{"formula": "reaction 1/2 [Cu(Me-amd)]2(g) + 1/4 O2(g) → Cu(s) + 2/3 HMe-amd(g) + 1/3 CH3NC(CH3)NCO(g) + 1/6 H2O(g)", "case": "HMe-amd: N,N'-dimethylacetamidine, Me-amd: N,N'-dimethylacetamidinate", "xc": "RPBE//rev-vdW-DF2", "remark": "this method missed its lab check, putting depositions too far uphill", "ΔE_rxn (electronic) [eV]": -1.25, "thermodynamic driving force as ΔG of reaction at 200 °C, each gas at 1 bar [eV]": -1.67, "thermodynamic driving force as ΔG of reaction at 300 °C, each gas at 1 bar [eV]": -1.75, "thermodynamic driving force as ΔG of reaction at 400 °C, each gas at 1 bar [eV]": -1.84}
{"formula": "the reaction Zr(CH3)2Cp2(g) + 2 SiH3N(CH3)2(g) → ZrSi2(s) + 2 CH3NCH2(g) + 6 C2H4(g)", "xc": "RPBE//rev-vdW-DF2", "remark": "this method missed its lab check, putting depositions too far uphill", "ΔE_rxn (electronic) [eV]": 2.43, "thermodynamic driving force as ΔG of reaction at 200 °C, each gas at 1 bar [eV]": -1.19, "thermodynamic driving force as ΔG of reaction at 300 °C, each gas at 1 bar [eV]": -1.95, "thermodynamic driving force as ΔG of reaction at 400 °C, each gas at 1 bar [eV]": -2.69}
{"formula": "reaction Co(Me-amd)2(g) + 5/7 Si2H6(g) → Co(s) + 10/7 [CH3][N]1[SiH]2[N]([CH3])[C]12[CH3](g) + 8/7 CH2NH(g) + 8/7 CH4(g)", "case": "Me-amd: N,N'-dimethylacetamidinate", "xc": "optB88-vdW//rev-vdW-DF2", "remark": "this method missed its lab check, putting depositions too far uphill", "ΔE_rxn (electronic) [eV]": -0.19, "thermodynamic driving force as ΔG of reaction at 200 °C, each gas at 1 bar [eV]": -1.51, "thermodynamic driving force as ΔG of reaction at 300 °C, each gas at 1 bar [eV]": -1.79, "thermodynamic driving force as ΔG of reaction at 400 °C, each gas at 1 bar [eV]": -2.06}
{"formula": "reaction MoH2Cp2(g) + 2 SiH3CH3(g) → MoSi2(s) + CpH(g) + 7/2 C2H2(g) + 11/2 H2(g)", "xc": "rev-vdW-DF2", "remark": "this method missed its lab check, putting depositions too far uphill", "ΔE_rxn (electronic) [eV]": 7.67, "thermodynamic driving force as ΔG of reaction at 200 °C, each gas at 1 bar [eV]": 2.47, "thermodynamic driving force as ΔG of reaction at 300 °C, each gas at 1 bar [eV]": 1.53, "thermodynamic driving force as ΔG of reaction at 400 °C, each gas at 1 bar [eV]": 0.59}
{"formula": "deposition of solid Ru from gaseous Ru(CH2CHCHCH2)(CO)3 and HCHO by Ru(CH2CHCHCH2)(CO)3 + 4 HCHO → Ru + 2 C2H2 + 7 CO + 5 H2, with all other species gaseous", "xc": "RPBE//rev-vdW-DF2", "remark": "this method missed its lab check, putting depositions too far uphill", "ΔE_rxn (electronic) [eV]": 7.84, "thermodynamic driving force as ΔG of reaction at 200 °C, each gas at 1 bar [eV]": 0.75, "thermodynamic driving force as ΔG of reaction at 300 °C, each gas at 1 bar [eV]": -0.48, "thermodynamic driving force as ΔG of reaction at 400 °C, each gas at 1 bar [eV]": -1.71}